First-principles data

With r²SCAN, we obtain for Eu3Cu2Se4 (R-3m, no. 166) (remark: the magnetic order is undecided) a maximum local moment m_max of 6.84 μB, a magnetization of 1.13 T, an unsigned degree of spin polarisation at EF of 95 % and a ferromagnetic stabilization energy relative to the lowest competing magnetic order of 0.0 meV per magnetic atom.

Calculations on a (3 3 1)-oriented surface of Cu2MnAl Heusler alloy (Fm-3m, no. 225) with r²SCAN yield an E_surf of 1.73 J/m^2.